Calculations on a Ti substitutional on In (Ti_In) in CsCl-type PdIn (1 in every 16 substituted) with HSE06 yield a density of states within about 0.4 eV of the Fermi level of 0.353 states/eV per atom. Calculations on Ca substituting for In in Ti2InN (space group P63/mmc) (1 in 8) with HSE06 yield a density of states within about 0.4 eV of the Fermi level of 0.419 states/eV per atom.